First-principles data

crystal	symmetry	case	functional	remark	result
α-Al2O3	R-3c	Ga on Al's site next to a vacancy of Al, charge -1, spin 1, about C1 symmetry, nucleus: Ga with 6 O at 1.81 to 2.19 Å, part of the defect, 6.56 Å from the atom with the most spin	HSE06	the isotropic part lacks core polarization	isotropic hyperfine parameter a(⁶⁹Ga) -1.38 MHz; axial hyperfine coupling constant b of ⁶⁹Ga (with A∥ = a + 2b) 0.15 MHz
the third transition state in the aqueous cleavage of the Hf-O bond of HfF3-OSi(OH)3 (a cluster model of a silicate of Hf) by H2O2 (keeping its O-O bond)	-	3 further explicit waters, etchant at 1 mol/L, a path on which the metal first binds the new group; at this point: Hf-O breaks	B3LYP-D4/C-PCM	-	r(Hf–O_leaving) 2.854 Å; magnitude of the unstable-mode frequency 88 cm-1
amorphous ternary oxide containing gallium and zinc in a mole ratio of 2 to 1	-	O atom (neighbours Ga at 1.85 Å (which has 4 O), Zn at 1.94 Å (4 O), Zn at 2.09 Å (4 O), Zn at 2.14 Å (2 O); 2.93 Å from the defect) at an O vacancy (charge 0; the missing O was bonded to 1 Ga and 2 Zn; nearest metals Zn at 1.3 Å, Ga at 1.8 Å, Zn at 2.8 Å, Ga at 3.0 Å and Zn at 3.1 Å), 1 eV broadening, energy scale calibrated to ZnO's measured peak	r2SCAN with a full core hole	not checked against measurements; a learned potential made the glass; includes a lasting rearrangement of the glass	σ_peak (O K-edge absorption, 1st of 3 peaks) 0.76 Mb; oxygen K-edge photoabsorption cross section at peak 2 of 3 1.09 Mb; O K-edge XANES peak cross-section (peak 3 of 3) 0.38 Mb
TS for inward diffusion of H at Ru(10-11)	-	the most weakly bound atom of an adsorbed layer of 15.1 H atoms/nm² (10 per cell), with the others left on the surface, between its most stable site on the surface and that up to 2.15 Å deep	rev-vdW-DF2	the saddle leads to a state with another adatom moved	maximum host displacement Δr_max due to all H atoms in the cell 0.19 Å; substrate deformation energy per supercell caused by all its H atoms 0.46 eV
(Mg, Si) co-doped layered hexagonal Al0.67Sc0.33N with 8.33% Mg and 8.33% Si on the cation sites, layers held flat	-	stress-free, one quasi-random Al24Sc16Si4Mg4N48 cell	LDA	not checked against measurements	unit-cell edge length a 3.418 Å; cell length c 4.225 Å
cubic Nb	Im-3m	interstitial oxygen atom at the 1/2⟨111⟩ edge dislocation, Burgers vector 1/2⟨111⟩, line along ⟨112⟩, glide plane (110), one defect per 8.0 Å of line	r2SCAN on PBEsol geometries	this method missed its lab check in other metals	defect–dislocation binding energy, positive for attraction 0.16 eV
Ga2O3 in the amorphous phase	-	O atom (neighbours Ga at 1.87 Å (which has 3 O), Ga at 1.95 Å (5 O), Ga at 1.95 Å (4 O); 1.91 Å from the defect) at an O vacancy with one H 3.0 Å away (charge 0; as H on metal; the missing O was bonded to 3 Ga; the metals nearest to the vacant site are Ga at 1.2 Å, Ga at 1.8 Å, Ga at 2.5 Å, Ga at 3.1 Å and Ga at 3.2 Å)	LAK on r2SCAN geometries	a learned potential made the glass; this form is never the stable one in HSE06	atomic s spin population ρs in the PAW sphere 0.004 electrons; np↑ − np↓ within the atomic PAW sphere 0.076 electrons
zincblende Ge0.5Si0.5	-	substitutional Rh on the Si site, ordered model, neutral, 1 unpaired electron	HSE06 (partly with r2SCAN force constants) + T-matrix and Boltzmann transport	the same calculation in r2SCAN missed its lab check; leaves out scattering by the defect's spin or reorientation; rough, as its electronic state depends on the k-points; the real, disordered material conducts heat much less well	n_defect for a 10% reduction in κL at 300 K 5e+17 cm⁻³; n_defect for a 50% reduction in κL at 300 K 1.2e+19 cm⁻³
reaction AlCpI2* → AlI2* + (Cp)* on Al-terminated NiAl(100)	-	-	harmonic transition-state theory on optB88-vdW//rev-vdW-DF2	the same calculation in rev-vdW-DF2 missed its lab check on barriers; an adsorbate has partly split	log10 of the reverse rate constant in s⁻¹ at 300 °C, per site at unit coverages 6.1
the gas-phase ligand exchange Ta(CH3)3I2 + Al(CH3)3 → Ta(CH3)4I + Al(CH3)2I	-	-	r2SCAN-D4//ωB97X-D3(BJ)	not checked against measurements; the saddle lies below the separated products; a lower saddle may exist	enthalpy barrier at 298 K with respect to the free reactants on the singlet potential energy surface -11.0 kJ mol⁻¹
(000-1)-oriented 4H-SiC in which every outermost carbon atom carries one hydrogen atom	-	etch step (*Si)3CH + CH3(g) → (*Si)3C• + CH4(g) (CH3• taking H), 0.98 nm² cell	transition-state theory on HSE06-D3(BJ)//r2SCAN+rVV10 with a ωB97M-V cluster correction	r2SCAN+rVV10 missed its lab check on barriers; on the hexagonally stacked one of this polytype's two terraces; semilocal DFT tends to lower or remove radicals' barriers	log10 of the reaction rate per free site in s⁻¹ from the gas phase at 1 Torr and 25 °C -1.5; log10 of the reaction rate per free site in s⁻¹ from the gas phase at 1 Torr and 250 °C 0.8; log10 of the reaction rate per free site in s⁻¹ from the gas phase at 1 Torr and 600 °C 2.2; base-10 logarithm of the first-order rate constant in s⁻¹ for reaction of the adsorbed reactant at 25 °C 3.9
the aqueous cleavage of the Si-O bond of SiF3-OHf(OH)3 (a cluster model of a silicate of Hf) by HF	-	3 further explicit waters, etchant at 1 mol/L, associative path	LC-ωPBE-D3(BJ)/SMD//B3LYP-D4	this method missed its lab check; in ωB97M-V/SMD it lies below a neighboring minimum, so is no barrier from that side; includes the metal's uptake of water; the metal may hold too few waters; forms with a further bridge, which can be much lower, were left out	fourth transition-state free energy with respect to infinitely separated reactants (hydrogen transfer, 25 °C) -62.6 kJ mol⁻¹
bare Ir(111)	-	band of the C-H stretch of CH3 bonded to N (the lower in wavenumber of 2 such; 3 modes per cell) at the reacting site after the step Ti(NMe2)4 → Ti(NMe2)3* + NMe2*, 1.0 nm² cell	rev-vdW-DF2	the product may have lower forms	bond length averaged over the stretching bonds 1.112 Å
Co(CH2CHCH2)(CO)3 adsorbed on Si-terminated CoSi2(111) precovered with 6.1 I per nm²	-	1.49 nm² cell	rev-vdW-DF2	this method missed its lab check on clean surfaces; the search may have missed a lower arrangement of the layer	ΔE_ads (negative for stable adsorption) -0.44 eV; change in adsorption energy relative to the clean surface (positive = weaker binding) 0.12 eV
P-3m1 HfS2 doped with 3.1×10^20 cm^-3 As on S sites (1.04% substitution)	-	bulk layered crystal, periodic array of neutral dopants, at the undoped r2SCAN+rVV10 lattice, no spin-orbit coupling	TASK on r2SCAN+rVV10 geometries	not checked against measurements	normalized valence-band group velocity (to the undoped band), corrected for dopant-superlattice folding, at the one-hole-per-dopant level 0.92; percentage of spectral weight left in the unfolded valence band at the level reached if each dopant contributed one hole 75 %; fraction of valence-band states on As at the Fermi energy set by one hole per dopant 7.9 %; percentage of valence-band character on the replaced atom in the pristine host at the Fermi energy set by one hole per dopant 1.0 %
hydroxylated α-cristobalite SiO2(101) (single silanols, 4.9 OH/nm²)	-	band of the symmetric Ga-C stretch of CH3 bonded to Ga (mixed with the Ga-O stretch of O bonded to Ga and Si; motion of the slab's own bonds; 2 modes per cell) at the reacting site after the step O-H* + GaMe3 → O-GaMe2* + CH4, 1.6 nm² cell	r2SCAN+rVV10	the product may have lower forms	bond length averaged over the stretching bonds 1.946 Å; longitudinal interatomic force constant (Cartesian IFC) of the bond 12.8 eV/Å²
amorphous ternary oxide containing indium and gallium in a mole ratio of 3 to 1	-	O atom (bonded to 3 In and 1 Ga at 1.91 to 2.25 Å), defect-free, quenched sample 8	r2SCAN	such values missed their lab check; a learned potential made the glass	electric quadrupole coupling constant C_Q of the O-17 nucleus -2.41 MHz; asymmetry parameter of the nuclear quadrupole interaction 0.51
reaction Mo(acac)3* → Mo(acac)2* + acac* on Mo(110) predosed with 1.1 acac per nm²	-	1.75 nm² cell, acac: acetylacetonate	harmonic transition-state theory on optB88-vdW//rev-vdW-DF2	the same calculation in rev-vdW-DF2 missed its lab check on clean surfaces' barriers; the barrier may be far too high, as the path may not begin at the reactant's lowest pose; the layer rearranges into a higher form than its reference, and a lower one may exist; close to its periodic image, so may depend on the cell's size; the search may have missed a lower arrangement of the layer; no saddle, and the path may rise further; may be too fast, as any rise to the separated fragments isn't counted	decadic logarithm of the reactive sticking coefficient at 300 °C in the absence of blocking by the layer 0.0
monoclinic HfO2	-	substitutional Mg on the Hf site complexed with substitutional Nb on the Hf site, in its lowest form at each charge	HSE06	not checked against measurements	relaxation volume at charge -2, Fermi level at the top of the valence band 0.1 Å³; relaxation volume at charge -2, Fermi level at the bottom of the conduction band 0.0 Å³
tetragonal (P42/nmc) ZrO2 with Eu on 6.25% of the cation sites and compensating vacancies on 1.56% of the O sites	-	stress-free, one quasi-random Zr30Eu2O63 cell	PBEsol	not checked against measurements	minimum pseudocubic lattice parameter 5.090 Å; intermediate pseudocubic lattice parameter 5.101 Å; longest cell edge in the pseudocubic setting 5.165 Å
nickel at the coincidence-lattice interface between Mo(110) and the Si-terminated (111) face of cubic 3C-SiC	-	one solute atom per 0.84 nm², matched at 6:5 surface cells, rotated by 19.5°, SiC strained by 2.3% and 0.2%	RPBE	the same calculation in r2SCAN missed its lab check; an idealized interface, with no sites tried inside the SiC; includes a transfer of charge that parted faces wouldn't have	Rice-Wang change in work of separation per solute atom, solute on the SiC fracture surface (negative if embrittling) -0.03 eV
bare (111)-oriented copper surface	-	Al atom (in AlCl2; bonded to 2 Cl, and to 3 Cu of the surface) of the adsorbed product of the step AlCl3 → AlCl2* + Cl*, coverage 1.14 per nm²	RPBE ΔSCF on r2SCAN+rVV10 geometries	its lab check passed, but had no case like this; its calibration, in a metal, may not carry over; the product may have lower forms	Al 2p3/2 core-level binding energy relative to EF (calibrated against one experimental peak) 73.55 eV
SiCH2CHCH2 adsorbed on Ni/Si-terminated NiSi(010) (axes b < a < c)	-	-	r2SCAN+rVV10//rev-vdW-DF2	the same calculation in rev-vdW-DF2 missed its lab check	formation energy relative to CH4(g), SiH4(g) and H2(g) 1.25 eV
P42/nmc tetragonal Hf0.5Zr0.5O2, Li on 6.25% of cation sites, compensating O vacancies on 4.69% of O sites	-	stress-free, one quasi-random Hf15Zr15Li2O61 cell	r2SCAN	not checked against measurements; the tetragonal cell is distorted, and is tetragonal only on average; the cell is held, and may deform if free; nearer to cubic than to tetragonal	average high-frequency dielectric constant ε∞ 4.70
bare monoclinic ZrO2(-111)	-	O atom (bonded to C and Si) of intact adsorbed Si(OEt)4, coverage 0.75 per nm²	r2SCAN ΔSCF on r2SCAN+rVV10 geometries	not checked against measurements	O 1s BE shift from O bonded to C and Si in TEOS vapor -0.41 eV; initial-state part of the O 1s shift (relative to O bonded to C and Si in gaseous Si(OEt)4) 0.64 eV; final-state (screening) part of the O 1s shift (relative to O bonded to C and Si in gaseous Si(OEt)4) -1.05 eV
sinoite (Si2N2O)	-	substitutional Mn on the Si site, charge 0, spin 3/2, about C1 symmetry, nucleus: Si with 1 O at 1.62 Å and 3 N at 1.72 to 1.73 Å, 2.97 Å from the atom with the most spin	DD-PBE0 on HSE06 geometries	-	integrated spin magnetization in the atom's Voronoi volume 0.006 electrons
Ga interstitial near the amorphous HfO2/amorphous In3GaZn2O8 interface	-	0.1 Å into the amorphous HfO2 from interface 2, bonded to 5 O at charge +3	HSE06	one site in one model	net spin magnetic moment in charge state +3 0.00 μ_B; nearest-neighbor distance of the Ga atom, to O, charge state +3 1.813 Å; q_IAO(Ga), charge state +3 0.99 e
amorphous InGaZnO4 of low density (5.53 g/cm³)	-	O atom (bonded to 2 In, 1 Ga and 1 Zn; 3.93 Å from the defect) at an O vacancy with one H 2.7 Å away (charge -1; as H on metal; the missing O was bonded to 2 In and 1 Zn; the metals nearest to the vacant site are Zn at 1.7 Å, In at 1.7 Å, In at 2.3 Å, Zn at 3.2 Å and In at 3.3 Å)	r2SCAN	such values missed their lab check; a learned potential made the glass; metals trap two of the electrons, and in HSE06 such forms are almost never as stable as charge +1	electric quadrupole coupling constant C_Q of the O-17 nucleus 1.42 MHz; asymmetry parameter of the nuclear quadrupole interaction 0.43
orthorhombic TiSi2	Cmcm	C49 structure, axes a < c < b, in tension along [100], other stresses relaxed	r2SCAN	-	Young's modulus E in the linear elastic regime 248 GPa
one Se atom on free-standing graphene with a divacancy whose 4 rim atoms are replaced by N	-	at the transition state for passing through	r2SCAN+rVV10	the top is no saddle, but the path's highest minimum	distance from the midplane of the sheet 0.09 Å; Bader charge q on the Se atom 1.00 e; μ_Se (PAW sphere) 0.06 μ_B; shortest guest–sheet Se–N distance 2.00 Å; maximum displacement magnitude u_max among sheet atoms 0.29 Å; sheet distortion energy ΔE_dist 0.79 eV
ordered Hf0.5Zr0.5O2	Pc	substitutional C on the O site, on the O site with 1 Hf + 2 Zr neighbours at a mean 2.11 Å, net spin 0 μB at charge 0 and 1 μB at charge -1, in a metastable form at charge -1	DD-r2SCAN	one charge is never the lowest (negative U); a lower electronic state was found; one vibration describes it poorly; such values missed their lab check	S (q = 0, from the q = -1 geometry) 24; accepting-mode phonon energy ħΩ for charge state 0, along the 0/-1 configuration coordinate 54 meV; accepting-mode phonon energy ħΩ for charge state -1, along the 0/-1 configuration coordinate 35 meV
bare Si(111), with adatoms and rest atoms (2×2)	-	surface Si atom (bonded to 4 Si, and to S of the adsorbate; level with the adsorbate-free surface's top heavy atom) beside intact adsorbed EtSH, coverage 0.65 per nm²	r2SCAN+rVV10	the real surface's full reconstruction is left out; at best metastable, as a reacted form is lower	minimum Si–Si bond length 2.44 Å; max. Si-Si bond distance 2.48 Å; length of the Si-S bond to the adsorbed species 2.49 Å